Simulation summary

amorphous SiO2 with 4.1 OH per nm², reaction O-H* + MoCl5 → O-MoCl4* + HCl at a full inhibitor layer of butylphosphonic acid (bound by BuPO3H2 + OH* → PC4H10O3* + H2O; 3.4 per nm²), 1.45 nm² cell, gas at 10 Pa by transition-state theory on rev-vdW-DF2//r2SCAN+rVV10 (remark: not checked against measurements; a higher saddle may lie on the way; from a constrained structure, not a true saddle; one patch of a glass that a learned potential made; the slab has a lower form; with estimated vibrations) → log10[k(400 °C)/s⁻¹] for the adsorbed precursor state reacting -9.3